Computed values

We ran GGA-PBEsol on Ba2SrEuPd4Zn4 [C2/m] and found that its Sr–neighbour distance averaged over the 12 closest atoms is 3.197 Å and its Eu–neighbour distance averaged over the 12 closest atoms is 3.168 Å.
When a two-dimensional (2D) nanosheet of Mn<sub>2</sub>NbS<sub>6</sub> [C2/m] (layer number N = 1) is calculated with HSE06+D3(BJ), the work function Φ is 5.40 eV.
When a two-dimensional (2D) nanosheet of GaHgITe is calculated with BLYP (remark: doubtful), the electron affinity (EA) is 4.32 eV.
When neutral manganese on the scandium site (Mn<sub>Sc</sub>) in As<sub>2</sub>MnSc<sub>3</sub>Zr<sub>3</sub> [P31m] (supercell of 27 atoms) is calculated with GGA-PBEsol, the N(E) within ~0.4 eV of E<sub>F</sub> is 1.045 states/eV per atom, the spin polarization near the Fermi level is -1.48 %, the total spin moment m<sub>s</sub> of the cell is 3.551 μ_B and the largest local spin magnetic moment μ<sub>spin</sub> is 3.480 μ_B.
We ran HSE on HgMgS<sub>4</sub>Zn<sub>2</sub>(11-20) surface [R3m] (9.8 Å thin film) and found that its average nearest-neighbour interatomic distance is 2.352 Å, its film thickness t from the outermost nuclear positions is 8.585 Å and its separation of the closest pair of atoms is 2.247 Å.
When a neutral Mo vacancy (next to 6 Nb and 2 Ta) in TaNb3Mo4 [Pmmm] (32-atom cell, from the pure elements) is calculated with r²SCAN, the E<sub>f</sub> is 3.30 eV.
When AsMnO<sub>8</sub>Y<sub>2</sub>(100) surface [I-4m2] (10.6 Å thin film) is calculated with GGA-PBEsol, the magnetic moment is 0.17 μ_B/atom.
When V substituting for Ni in B20 NiSi [P213] (1 in 16) is calculated with r2SCAN+rVV10, the N(E) within ~0.4 eV of E<sub>F</sub> is 0.283 states/eV per atom.
When a neutral zinc-site vacancy (V<sub>Zn</sub>) in SnTi<sub>2</sub>Zn [P4/mmm] (pure-element reservoirs, 32-atom supercell) is calculated with r²SCAN, the E<sub>f</sub> is 1.88 eV.
When a (100) film of CaCo4As2 (about 14 Å thick (on the ordered crystal's own axes)) is calculated with r²SCAN, the N(E) within ~0.2 eV of E<sub>F</sub> is 0.670 states/eV per atom, the spin polarization near the Fermi level is -13.94 % and the largest local spin magnetic moment μ<sub>spin</sub> is 1.798 μ_B.
When Cd<sub>7</sub>HgS<sub>8</sub> [P3m1] is calculated with TPSSh, the computed largest energy gap near the Fermi level is 1.533 eV and the computed HOMO-LUMO gap is 1.533 eV.
When Hf3Mn2Pd [P4/mmm] is calculated with HSE (remark: doubtful: it includes the strain energy of another functional's geometry), the formation enthalpy is 0.03 eV atom⁻¹.
We ran DFT-LDA on a neutral Ba vacancy in LiBaSb [P63/mmc] (24-atom cell, from the pure elements) (remark: doubtful: it includes the strain energy of another functional's geometry) and found that its E<sub>f</sub> is 3.99 eV.
We ran r²SCAN on Pt<sub>3</sub>Zn<sub>2</sub>(10-11) surface [R-3m] (4.8 Å thin film) and found that its N(E) within ~0.2 eV of E<sub>F</sub> is 0.618 states/eV per atom.
We ran r2SCAN+SOC on AgMgSc<sub>4</sub>Zn<sub>2</sub>(11-20) surface [R-3m] (7.2 Å thin film) (remark: doubtful: it includes the strain energy of another functional's geometry) and found that its surface energy is 1.32 J/m².
When neutral rhodium on the tin site (Rh<sub>Sn</sub>) in RhSn<sub>4</sub> [C2/m] (supercell of 30 atoms) is calculated with BEEF-vdW, the N(E) within ~0.4 eV of E<sub>F</sub> is 0.460 states/eV per atom.